* otherwise H-covered GaN(0001), strained by −1.5% in its plane, reaction NH2* + H* → NH3(g) (recombinative desorption) at two neighbouring top atoms (Ga-NH2 and Ga-H), H on three top atoms in four, 1.02 nm² cell: transition-state theory on r2SCAN+rVV10 (remark: this method missed its lab check on barriers; the products lie above the transition state; the surface rearranged as it relaxed) log10 of the rate constant in s⁻¹ at 700 °C 5.3, log10 of the rate constant in s⁻¹ at 900 °C 6.7, log10 of the rate constant in s⁻¹ at 1100 °C 7.8
* otherwise clean Ge(001)-2×1, reaction BH2* → BH* + H* (decomposition of an adsorbed fragment; the group's H moves to a surface Ge atom that is three or more bonds from its site, and its B atom bonds to a surface Ge atom that is two bonds from its site) at the two atoms of one dimer (Ge-BH2 and Ge-H), 2.56 nm² cell: transition-state theory on rev-vdW-DF2//r2SCAN+rVV10 (remark: r2SCAN+rVV10 missed its lab check on barriers; a state with two lone dangling bonds may have a lower, spin-polarized form; the surface rearranged as it relaxed) log10 of the rate constant in s⁻¹ at 300 °C -2.0, log10 of the rate constant in s⁻¹ at 400 °C 0.3, log10 of the rate constant in s⁻¹ at 500 °C 2.0
* amorphous HfO₂ with 6.7×10¹⁴ OH/cm², reaction O-H* + O-Hf(NEtMe)3* → (O)2Hf(NEtMe)2* + HNEtMe (later ligand exchange; following O-H* + Hf(NEtMe)4 → O-Hf(NEtMe)3* + HNEtMe; the grafted Hf is bonded to two O and one OH of the surface), slab model with a 1.19 nm² lateral cell: transition-state theory on ωB97M-V//r2SCAN+rVV10 (remark: r2SCAN+rVV10 missed its lab check on barriers; one patch of a glass that a learned potential made; the products lie above the transition state) log₁₀ of the first-order rate constant for crossing the barrier from the start of the path, in s⁻¹, at 100 °C 7.3, log₁₀ of the first-order rate constant for crossing the barrier from the start of the path, in s⁻¹, at 200 °C 8.3, log₁₀ of the first-order rate constant for crossing the barrier from the start of the path, in s⁻¹, at 300 °C 9.0, log₁₀ of the first-order rate constant for crossing the barrier from the start of the path, in s⁻¹, at 400 °C 9.4
* hydrogen-covered silicon (001) 2×1 surface, reaction H* + H* → H2(g) (recombinative desorption) at facing atoms of two dimer rows (Si-H and Si-H), slab model with a 2.36 nm² lateral cell: transition-state theory on HSE06-D3(BJ)//r2SCAN+rVV10 (remark: r2SCAN+rVV10 missed its lab check on barriers) log10 of the rate constant in s⁻¹ at 400 °C -5.3, log10 of the rate constant in s⁻¹ at 600 °C -0.9, log10 of the rate constant in s⁻¹ at 800 °C 1.8, log10 of the rate constant in s⁻¹ at 1000 °C 3.7
* Al(111) with 0.9 Cl/nm² on the terrace, etch step *AlCl + *Cl → AlCl2(g) (the Al is an adatom, and takes Cl from the terrace), periodic surface cell, 1.10 nm² in area: transition-state theory on rev-vdW-DF2//r2SCAN+rVV10 (remark: not checked against measurements; the products lie above the transition state; the saddle may be that of another motion) log10 of the rate constant for crossing the barrier (in s⁻¹) at 25 °C 11.8, log10 of the rate constant for crossing the barrier (in s⁻¹) at 250 °C 12.1, log10 of the rate constant for crossing the barrier (in s⁻¹) at 600 °C 12.2
* hydrogen-covered silicon (001) 2×1 surface, reaction Si2H6(g) + H* → SiH3* + SiH4(g) (exchange with a surface group; the two bonds swap partners) at a surface Ge atom next to Ge, slab model with a 2.36 nm² lateral cell: transition-state theory on r2SCAN+rVV10 (remark: not checked against measurements) log₁₀ of the first-order rate constant for reaction from the adsorbed state, in s⁻¹, at 800 °C 3.0
* amorphous SiO₂ with 4.1×10¹⁴ OH/cm², reaction O-SiHMe(OEt)* + H2O → O-SiHMe(OH)* + EtOH (co-reactant's ligand exchange; following O-H* + SiHMe(OEt)2 → O-SiHMe(OEt)* + EtOH; the grafted Si is bonded to one O of the surface), slab model with a 1.45 nm² lateral cell: transition-state theory on r2SCAN+rVV10 (remark: this method missed its lab check on barriers; one patch of a glass that a learned potential made) log₁₀ of the first-order rate constant for reaction from the adsorbed state, in s⁻¹, at 300 °C 3.8, log₁₀ of the first-order rate constant for reaction from the adsorbed state, in s⁻¹, at 400 °C 4.9
* Au(111) with 7.7 F/nm² on the terrace, etch step *AuF + *F → AuF2(g) (the Au is an adatom, and takes F from the terrace), periodic surface cell, 1.16 nm² in area: transition-state theory on rev-vdW-DF2//r2SCAN+rVV10 (remark: not checked against measurements; the initial surface has a lower form; the products lie above the transition state) log10 of the rate constant for crossing the barrier (in s⁻¹) at 25 °C 11.7, log10 of the rate constant for crossing the barrier (in s⁻¹) at 250 °C 12.1, log10 of the rate constant for crossing the barrier (in s⁻¹) at 600 °C 12.3
* Ru(0001) with 1.0 Cl per nm² on its terrace, etch step *RuO3 + *Cl → RuO3Cl(g) (the Ru is an adatom, and takes Cl from the terrace), 1.01 nm² cell: transition-state theory on rev-vdW-DF2//r2SCAN+rVV10 (remark: not checked against measurements; a higher saddle may lie on the way; a lower path may exist; a structure isn't fully relaxed; the products lie above the transition state) log10 of the rate constant for crossing the barrier (in s⁻¹) at 25 °C -3.5, log10 of the rate constant for crossing the barrier (in s⁻¹) at 250 °C 3.8, log10 of the rate constant for crossing the barrier (in s⁻¹) at 600 °C 7.7
* bare monoclinic ZrO2(-111), ligand transfer O* + SOCl2 → O-SOCl* + Cl*, which hands Cl to a top Zr atom (originally bonded to 6 O), 1.33 nm² cell: transition-state theory on HSE06-D3(BJ)//r2SCAN+rVV10 (remark: not checked against measurements; the ligand ends on another atom) log10 of the first-order rate constant in s⁻¹ for reaction of the adsorbed reactant at 150 °C 11.5, log10 of the first-order rate constant in s⁻¹ for reaction of the adsorbed reactant at 250 °C 11.7, log10 of the first-order rate constant in s⁻¹ for reaction of the adsorbed reactant at 350 °C 11.8
* clean AlN (101̄0), reaction Ge (adatom) + Al (top layer) → Ge (top layer) + Al (adatom) (an adatom's exchange into the top layer), slab model with a 1.23 nm² lateral cell: transition-state theory on rev-vdW-DF2//r2SCAN+rVV10 (remark: not checked against measurements) log10 of the rate constant in s⁻¹ at 1100 °C 4.6, log10 of the rate constant in s⁻¹ at 1350 °C 5.8, log10 of the rate constant in s⁻¹ at 1600 °C 6.8
* Re(0001) with 1.0 F/nm² on the terrace, etch step *ReF3 + *F → ReF4(g) (the Re is an adatom, and takes F from the terrace), periodic surface cell, 1.05 nm² in area: transition-state theory on rev-vdW-DF2//r2SCAN+rVV10 (remark: not checked against measurements; a higher saddle may lie on the way; the products lie above the transition state) log10 of the rate constant for crossing the barrier (in s⁻¹) at 25 °C 0.1, log10 of the rate constant for crossing the barrier (in s⁻¹) at 250 °C 5.6, log10 of the rate constant for crossing the barrier (in s⁻¹) at 600 °C 8.5
* chlorine-covered germanium (001) 2×1 surface, reaction C (second layer) + Ge (top layer) → C (top layer) + Ge (second layer) (direct exchange between the top two layers; the two bonded atoms swap places directly, with no adatom or vacancy to help), slab model with a 2.56 nm² lateral cell: transition-state theory on rev-vdW-DF2//r2SCAN+rVV10 (remark: not checked against measurements) log10 of the rate constant in s⁻¹ at 300 °C -7.2, log10 of the rate constant in s⁻¹ at 400 °C -4.2, log10 of the rate constant in s⁻¹ at 500 °C -1.9
* clean Si(001) 2×1, reaction Sn (second layer) + Si (top layer) → Sn (top layer) + Si (second layer) (direct exchange between the top two layers; the two bonded atoms swap places directly, with no adatom or vacancy to help), slab model with a 2.36 nm² lateral cell: transition-state theory on HSE06-D3(BJ)//r2SCAN+rVV10 (remark: not checked against measurements; a bare dimer is flat rather than buckled in some state; its electronic state is in doubt) log10 of the rate constant in s⁻¹ at 400 °C 4.7, log10 of the rate constant in s⁻¹ at 600 °C 6.7, log10 of the rate constant in s⁻¹ at 800 °C 7.9, log10 of the rate constant in s⁻¹ at 1000 °C 8.8
* (0001)-oriented 4H-SiC with an otherwise H-saturated surface, reaction SiH3* + H* → SiH2* + H2(g) (elimination from an adsorbed fragment; the group's H leaves with the other site's H, and its Si atom bonds to that site) at two neighbouring top atoms (Si-SiH3 and Si-H), simulation box cross-sectional area: 0.98 nm2: transition-state theory on RPBE//r2SCAN+rVV10 (remark: not checked against measurements) log₁₀(k/s⁻¹) for barrier crossing at 1100 °C 2.2, log₁₀(k/s⁻¹) for barrier crossing at 1350 °C 3.9, log₁₀(k/s⁻¹) for barrier crossing at 1600 °C 5.1
* amorphous HfF₄, ligand transfer F* + AlCl(CH3)2 → Cl* + AlF(CH3)2, which hands Cl to a top Hf atom (originally bonded to 6 F), periodic surface cell, 1.39 nm² in area: transition-state theory on r2SCAN+rVV10 (remark: this method missed its lab check on barriers; a barrierless path may exist; a ligand has nearly transferred in the adsorbed state; a lower path may exist; much of the barrier may be the way back from a partly reacted state; one site of one small amorphous model; the products lie above the transition state) log10 of the first-order rate constant in s⁻¹ for reaction of the adsorbed reactant at 150 °C 1.9, log10 of the first-order rate constant in s⁻¹ for reaction of the adsorbed reactant at 250 °C 4.2, log10 of the first-order rate constant in s⁻¹ for reaction of the adsorbed reactant at 350 °C 5.7
* bare Cu(110) surface, reaction MoCl5 → MoCl4* + Cl* (dissociative adsorption), slab model with a 1.08 nm² lateral cell: transition-state theory on RPBE//r2SCAN+rVV10 (remark: r2SCAN+rVV10 missed its lab check on barriers) log₁₀ of the first-order rate constant for reaction from the adsorbed state, in s⁻¹, at 100 °C 9.0, log₁₀ of the first-order rate constant for reaction from the adsorbed state, in s⁻¹, at 200 °C 9.9, log₁₀ of the first-order rate constant for reaction from the adsorbed state, in s⁻¹, at 300 °C 10.4, log₁₀ of the first-order rate constant for reaction from the adsorbed state, in s⁻¹, at 400 °C 10.8
* clean GaP(110), reaction Zn (adatom) + Ga (top layer) → Zn (top layer) + Ga (adatom) (an adatom's exchange into the top layer), 1.25 nm² cell: transition-state theory on r2SCAN+rVV10 (remark: not checked against measurements) log10 of the rate constant in s⁻¹ at 400 °C 2.9, log10 of the rate constant in s⁻¹ at 550 °C 4.7, log10 of the rate constant in s⁻¹ at 700 °C 6.0
* clean InP(110), reaction AsH3(g) → AsH2* + H* (dissociative adsorption; AsH2 goes to the In atom and H to the P atom) at two top atoms that surface each other across a trough (bare In and bare P), 1.47 nm² cell: transition-state theory on r2SCAN+rVV10 (remark: this method missed its lab check on barriers) log10 of the first-order rate constant in s⁻¹ for barrier crossing from the adsorbed state at 400 °C 10.6, log10 of the first-order rate constant in s⁻¹ for barrier crossing from the adsorbed state at 550 °C 10.9, log10 of the first-order rate constant in s⁻¹ for barrier crossing from the adsorbed state at 700 °C 11.1
* otherwise clean Si(001)-2×1, with one P atom just under the site, reaction H* + H* → H2(g) (recombinative desorption) at the two atoms of one dimer (Si-H and Si-H), 2.36 nm² cell: transition-state theory on r2SCAN+rVV10 (remark: this method missed its lab check on barriers) log10 of the rate constant in s⁻¹ at 400 °C -5.8, log10 of the rate constant in s⁻¹ at 600 °C -1.3, log10 of the rate constant in s⁻¹ at 800 °C 1.4, log10 of the rate constant in s⁻¹ at 1000 °C 3.4
* (100)-oriented ZrN with a clean surface, etch step *NH + HCl(g) → Cl (on 1 Zr) + *NH-H (HCl splitting its H-Cl bond; once the site has reacted with 1 HCl), periodic surface cell, 1.36 nm² in area: transition-state theory on RPBE//r2SCAN+rVV10 (remark: not checked against measurements; a barrierless path may exist; its electronic state is in doubt) log10 of the first-order rate constant in s⁻¹ for reaction of the adsorbed reactant at 25 °C 6.9, log10 of the first-order rate constant in s⁻¹ for reaction of the adsorbed reactant at 250 °C 9.6
* clean Si₀.₅Ge₀.₅(001)-(2×1) surface, pseudomorphically strained to Si (−2.0% strain), reaction P (adatom) + Si (top layer) → P (top layer) + Si (adatom) (an adatom's exchange into the top layer), slab model with a 2.36 nm² lateral cell: transition-state theory on r2SCAN+rVV10 (remark: not checked against measurements; one random arrangement of the alloy) log10 of the rate constant in s⁻¹ at 400 °C 4.9, log10 of the rate constant in s⁻¹ at 600 °C 6.8, log10 of the rate constant in s⁻¹ at 800 °C 8.0, log10 of the rate constant in s⁻¹ at 1000 °C 8.8
* (0001)-oriented AlN whose top aluminum layer is 75% NH₂-capped and 25% NH₃-capped, etch step *Al + *NH2 + HF(g) + H2O(g) → *Al-F + H2O(g) + NH3(g) (HF turning NH2 into NH3, with H2O as the proton's relay), simulation box with 1.00 nm² in-plane area: transition-state theory on r2SCAN+rVV10 (remark: not checked against measurements; the polar slab has an unscreened field) log10 of the rate constant of crossing the barrier in s⁻¹ (from an intermediate, 25 °C) -14.6, log10 of the rate constant of crossing the barrier in s⁻¹ (from an intermediate, 250 °C) -2.9, log10 of the rate constant of crossing the barrier in s⁻¹ (from an intermediate, 600 °C) 3.2